silicon incorporated on aluminum sites at the Σ9 symmetric tilt GB (plane (221), rotation axis [1$\bar{1}$0]) in CsCl-type RuAl, areal solute density 3.75 atoms/nm² | r2SCAN | shortest Si-Ru distance: 2.26 Å | shortest Si-Al distance: 2.74 Å | Bader charge of the Si solute: 0.71 e | expansion normal to the boundary, relative to the clean one: -0.04 Å